Calculated properties

crystal & space group & system & method & result \\
\hline
w-boron nitride & P6$_3$mc & -1.6% uniaxial deformation along [11-20] & PET-OMAD-S (machine-learned potential) & strain-induced change in total energy 4.025 meV atom⁻¹; uniaxial stress (tension positive) -13.87 GPa \\
barium tin titanium oxide Ba$_3$Sn$_2$TiO$_9$ & P4/mmm & ε$_{biax}$ = +1.6% in the (100) plane & r²SCAN+rVV10 & calculated band gap 1.8 eV \\